First-principles data

Q: What does PET-OMat-S (machine-learned potential) give for SnLi2K2Se4 in C2/m?
A: The E_form is -1.0 eV per atom.

Q: What does r²SCAN+rVV10+SOC give for Hf4TaNbC6 in C2/m?
A: The E_form is -1.0 eV per atom.

Task: estimate the DFT-LDA result for Zr6GaSb in Pm-3.
Answer: E_form -0.4 eV per atom

Task: estimate the HSE06 hybrid DFT result for Ga2PtAgTi2 in P-6m2 (remark: doubtful: it includes the strain energy of another functional's geometry).
Answer: E_form -0.5 eV per atom

Task: estimate the PET-OMat-S (machine-learned potential) result for WHf2Sb in P4/mmm.
Answer: E_form -0.2 eV per atom

Q: What does rVV10 give for Mo2CrS2Se4 in P3m1 (remark: not the ground state; doubtful)?
A: The E_form is -0.6 eV per atom.

Q: What does PBEsol+D3(BJ) give for AlGa2InSb4 in Amm2?
A: The E_form is 0.0 eV per atom.

Task: estimate the r²SCAN+D4 result for Sr2Lu2AgAuS6 in Amm2 (remark: doubtful: it includes the strain energy of another functional's geometry).
Answer: E_form -1.8 eV per atom

Q: What does HSE06 hybrid DFT give for Bi3GaIn2 in I-4m2 (remark: doubtful: it includes the strain energy of another functional's geometry)?
A: The E_form is 0.0 eV per atom.

Q: What does DFT (PBEsol) give for SnCd4Se2Te3 in R3m?
A: The E_form is -0.4 eV per atom.

Q: What does HSE06 hybrid DFT give for Nb2H in C222?
A: The E_form is -0.2 eV per atom.

Q: What does SCAN+rVV10 give for InCuLa in P63/mmc (remark: doubtful: it relaxed to a cell whose proportions differ from the given one's by over 8%)?
A: The E_form is -0.5 eV per atom.

Task: estimate the OFR2 result for SnCu2Ag in I-4m2 (remark: doubtful: it includes the strain energy of another functional's geometry).
Answer: E_form 0.1 eV per atom

Task: estimate the WC result for Pt5Ba in P6/mmm.
Answer: E_form -0.5 eV per atom

Task: estimate the HSE06 hybrid DFT result for AuNiHf2 in P4mm (remark: doubtful: it includes the strain energy of another functional's geometry).
Answer: E_form -0.4 eV per atom

Task: estimate the AM05 result for VTa2Si2Ge in Cmmm (remark: doubtful: it includes the strain energy of another functional's geometry).
Answer: E_form -0.3 eV per atom

Task: estimate the DFT-LDA result for SnSi2P3 in P1 (remark: doubtful: it includes the strain energy of another functional's geometry).
Answer: E_form 0.0 eV per atom

Task: estimate the DFT (PBEsol) result for Ru3Nb2La in P4/mmm.
Answer: E_form -0.2 eV per atom

Task: estimate the DFT (PBEsol) result for Mg5S4Se in I4/mmm.
Answer: E_form -1.4 eV per atom

Q: What does BLYP give for V2Mg2O7 in C2/m (remark: doubtful: it includes the strain energy of another functional's geometry)?
A: The E_form is -2.7 eV per atom.
In the lab, V2Mg2O7 (triclinic, P-1) shows a formation enthalpy of -2835.9 kJ/mol, or -2.672 eV/atom (298 K).

Task: estimate the HSE06 hybrid DFT result for Pd2AuAl in P4/mmm.
Answer: E_form -0.8 eV per atom

Q: What does SG4 give for CuAuPtTi in I-4m2?
A: The E_form is -0.5 eV per atom.

Q: What does optB88-vdW give for TiHfS2Se2 in C2/m?
A: The E_form is -1.5 eV per atom.

Q: What does r²SCAN+SOC give for LiLuZn in P-62m?
A: The E_form is -0.2 eV per atom.